Simulation summary

NiB<sub>4</sub>O<sub>7</sub> (space group Cmcm), double counting: following, kelvin: 600; r2SCAN+DMFT at 600 K, paramagnetic; charge gap of the paramagnetic DMFT solution: 6.4 eV; largest long-lived local moment along one axis in paramagnetic DMFT: 1.89 μ_B; largest instantaneous local magnetic moment along one axis from DMFT: 1.92 μ_B
layered lithium cobaltate, double counting: following, kelvin: 600; r2SCAN+DMFT at 600 K, paramagnetic; charge gap of the paramagnetic DMFT solution: 3.2 eV; largest long-lived local moment along one axis in paramagnetic DMFT: 0.00 μ_B; largest instantaneous local magnetic moment along one axis from DMFT: 0.91 μ_B